Calculated properties

When the (001) rubidium pentafluoroantimonate surface (space group Cmcm) (film thickness 16.9 Å) is calculated with r2SCAN+D4, the calculated minimum direct band gap is 5.077 eV. When Zn2MgS2Te (space group Imm2) is calculated with PBEsol+U, the calculated minimum direct band gap is 1.281 eV. When the (11-20) LaCsTe2 surface (space group R3m) (film thickness 7.0 Å) is calculated with PBEsol+D3(BJ), the calculated minimum direct band gap is 1.273 eV. We ran AM05 on the (10-10) Au4Rb3Cs surface (space group R-3m) (film thickness 8.3 Å) and found that its calculated minimum direct band gap is 1.536 eV. We ran r2SCAN+rVV10 on a sheet of WMoSTe3 (space group P21/m) (1 layer) and found that its calculated minimum direct band gap is 1.294 eV. We ran HSEsol on the (010) Ga4N3As surface (space group Cm) (film thickness 6.7 Å) and found that its calculated minimum direct band gap is 1.910 eV. When the (010) RbSb surface (space group P2_1/c) (film thickness 10.7 Å) is calculated with HSE06, the calculated minimum direct band gap is 0.263 eV. When bulk RbSb (P212121) is measured, the band gap is 0.88 eV. We ran HISS+SOC on the (11-20) ZnRbP surface (space group P-6m2) (film thickness 10.1 Å) and found that its calculated minimum direct band gap is 2.046 eV. When the (100) GaZn2PN4 surface (space group I-4) (film thickness 11.1 Å) is calculated with HSE06, the calculated minimum direct band gap is 1.950 eV. We ran HSE06 on La2OSe2 (space group Cmc2_1) and found that its calculated minimum direct band gap is 2.929 eV. When the (110) surface of In2SnS (space group I-42d) (8.8 Å film) is calculated with HSE03+SOC, the calculated minimum direct band gap is 1.036 eV. We ran SOGGA on a freestanding sheet of Ga2In4Te3Se3 (space group Cm) (2 monolayers) and found that its calculated minimum direct band gap is 0.799 eV.